DFT results

band alignment (HSE06, as a correction to r2SCAN+U) predicts that V₂FeAg₃O₈(001) surface in No. 15 (against: water) has a CBM energy above the H⁺/H₂ level at pH 7 (HSE06) of 0.33 eV, a HSE06 driving force for water oxidation at pH 7 of 1.26 eV and a limiting margin by which the HSE06 band edges straddle the water redox potentials at pH 7 of 0.33 eV.